{"formula": "YPb3", "sg": "Pm-3m, No. 221", "xc": "r2SCAN", "remark": "without LO-TO splitting", "maximum zone-center phonon frequency (no LO-TO splitting) [cm^-1]": 119}
{"formula": "CoPt2Cu3", "sg": "Pmmm, No. 47", "xc": "PET-OMat-S (machine-learned potential)", "remark": "without LO-TO splitting", "maximum zone-center phonon frequency (no LO-TO splitting) [cm^-1]": 223}
{"formula": "VZrInAl", "sg": "P4mm, No. 99", "xc": "PBEsol", "remark": "without LO-TO splitting", "maximum zone-center phonon frequency (no LO-TO splitting) [cm^-1]": 341}
{"formula": "Ni4CuIn5", "sg": "P3m1, No. 156", "xc": "PET-OMat-S (machine-learned potential)", "remark": "without LO-TO splitting", "maximum zone-center phonon frequency (no LO-TO splitting) [cm^-1]": 233}
{"formula": "NiAgPd2In2", "sg": "P3m1, No. 156", "xc": "PET-OMat-S (machine-learned potential)", "remark": "without LO-TO splitting", "maximum zone-center phonon frequency (no LO-TO splitting) [cm^-1]": 180}
{"formula": "Sc3As4", "sg": "I-43d, No. 220", "xc": "PET-OMat-S (machine-learned potential)", "remark": "without LO-TO splitting", "maximum zone-center phonon frequency (no LO-TO splitting) [cm^-1]": 237}
{"formula": "ordered Al2BiSe0.5S0.5", "sg": "I-4m2, No. 119", "xc": "SevenNet-0 (machine-learned potential)", "remark": "without LO-TO splitting", "maximum zone-center phonon frequency (no LO-TO splitting) [cm^-1]": 261}
{"formula": "Y2Cr2B3", "sg": "C2/m, No. 12", "xc": "PET-OMat-S (machine-learned potential)", "remark": "without LO-TO splitting", "maximum zone-center phonon frequency (no LO-TO splitting) [cm^-1]": 741}
{"formula": "Ba3ScO", "sg": "Pm-3m", "xc": "PBEsol", "remark": "without LO-TO splitting", "maximum zone-center phonon frequency (no LO-TO splitting) [cm^-1]": 147}
{"formula": "Nb6MgPd3", "sg": "Amm2", "xc": "PBEsol", "remark": "without LO-TO splitting", "maximum zone-center phonon frequency (no LO-TO splitting) [cm^-1]": 316}
{"formula": "Hf5Zn2Al", "sg": "I4/mmm, No. 139", "xc": "HSE06", "remark": "without LO-TO splitting", "maximum zone-center phonon frequency (no LO-TO splitting) [cm^-1]": 249}
{"formula": "C2H4O2SSe", "sg": "Pc", "case": "at 6 GPa", "xc": "r²SCAN+D3(BJ)", "remark": "without LO-TO splitting", "maximum zone-center phonon frequency (no LO-TO splitting) [cm^-1]": 3257}
{"formula": "W6Cu7", "sg": "R-3m, No. 166", "xc": "PET-OMat-S (machine-learned potential)", "remark": "without LO-TO splitting", "maximum zone-center phonon frequency (no LO-TO splitting) [cm^-1]": 365}
{"formula": "Ti2NbAl5", "sg": "I4/mmm, No. 139", "xc": "PET-OMat-S (machine-learned potential)", "remark": "without LO-TO splitting", "maximum zone-center phonon frequency (no LO-TO splitting) [cm^-1]": 326}
{"formula": "YRh4Si6", "sg": "I-42m, No. 121", "xc": "PET-OMat-S (machine-learned potential)", "remark": "without LO-TO splitting", "maximum zone-center phonon frequency (no LO-TO splitting) [cm^-1]": 442}
{"formula": "ZrNbO4", "sg": "R-3m, No. 166", "xc": "SevenNet-l3i5 (machine-learned potential)", "remark": "without LO-TO splitting", "maximum zone-center phonon frequency (no LO-TO splitting) [cm^-1]": 533}
{"formula": "AgGa5", "sg": "I4/mcm, No. 140", "xc": "PBEsol", "remark": "without LO-TO splitting", "maximum zone-center phonon frequency (no LO-TO splitting) [cm^-1]": 210}
{"formula": "ordered Sn0.5Ge0.5P", "sg": "I-42d, No. 122", "xc": "PET-MAD-S 1.6 (machine-learned potential)", "remark": "without LO-TO splitting", "maximum zone-center phonon frequency (no LO-TO splitting) [cm^-1]": 351}
{"formula": "Lu4Sn3PbO14", "sg": "R-3m, No. 166", "xc": "MACE-MPA-0 (machine-learned potential)", "remark": "without LO-TO splitting", "maximum zone-center phonon frequency (no LO-TO splitting) [cm^-1]": 721}
{"formula": "Mo4N3", "sg": "C2/m, No. 12", "xc": "PET-MAD-S 1.6 (machine-learned potential)", "remark": "without LO-TO splitting", "maximum zone-center phonon frequency (no LO-TO splitting) [cm^-1]": 564}
{"formula": "Zr3CrAl2C2", "sg": "P3m1", "xc": "PET-OMat-S (machine-learned potential)", "remark": "without LO-TO splitting", "maximum zone-center phonon frequency (no LO-TO splitting) [cm^-1]": 591}
{"formula": "Sc3Ga", "sg": "I4/mmm, No. 139", "xc": "SevenNet-0 (machine-learned potential)", "remark": "doubtful: it relaxed to a cell whose proportions differ from the given one's by over 8%; without LO-TO splitting", "maximum zone-center phonon frequency (no LO-TO splitting) [cm^-1]": 179}
{"formula": "YCuTe2", "sg": "C2/m, No. 12", "xc": "PET-OMAD-S (machine-learned potential)", "remark": "without LO-TO splitting", "maximum zone-center phonon frequency (no LO-TO splitting) [cm^-1]": 184}
{"formula": "MgSnBr6", "sg": "P312", "xc": "PET-MAD-S 1.6 (machine-learned potential)", "remark": "without LO-TO splitting", "maximum zone-center phonon frequency (no LO-TO splitting) [cm^-1]": 213}
{"formula": "CdHg3PbSe5", "sg": "Imm2, No. 44", "xc": "PET-MAD-S 1.6 (machine-learned potential)", "remark": "without LO-TO splitting", "maximum zone-center phonon frequency (no LO-TO splitting) [cm^-1]": 173}
{"formula": "C10H2F4O2S", "sg": "P-1", "case": "at 2 GPa", "xc": "r²SCAN+D3(BJ)", "remark": "without LO-TO splitting", "maximum zone-center phonon frequency (no LO-TO splitting) [cm^-1]": 3309}
{"formula": "Rb2SrZn2S4", "sg": "C2/m, No. 12", "xc": "SevenNet-0 (machine-learned potential)", "remark": "without LO-TO splitting", "maximum zone-center phonon frequency (no LO-TO splitting) [cm^-1]": 283}
{"formula": "PbGe2SeTe2", "sg": "Cm, No. 8", "xc": "PET-OMat-S (machine-learned potential)", "remark": "without LO-TO splitting", "maximum zone-center phonon frequency (no LO-TO splitting) [cm^-1]": 169}
{"formula": "Sc2MnAuC", "sg": "P4/mmm, No. 123", "xc": "r2SCAN", "remark": "not the ground state; doubtful; without LO-TO splitting", "maximum zone-center phonon frequency (no LO-TO splitting) [cm^-1]": 644}
{"formula": "Sr2Pt3ZnSb4", "sg": "P-4m2, No. 115", "xc": "PET-OMat-S (machine-learned potential)", "remark": "without LO-TO splitting", "maximum zone-center phonon frequency (no LO-TO splitting) [cm^-1]": 170}
{"formula": "TiMnIrGe", "sg": "F-43m, No. 216", "xc": "vdW-DF3-opt1", "remark": "without LO-TO splitting", "maximum zone-center phonon frequency (no LO-TO splitting) [cm^-1]": 248}
{"formula": "hcp Ni", "sg": "P63/mmc, No. 194", "case": "-3% biaxial strain in the (10-10) plane, other dimensions held", "xc": "MEAM (force field)", "remark": "without LO-TO splitting", "maximum zone-center phonon frequency (no LO-TO splitting) [cm^-1]": 359}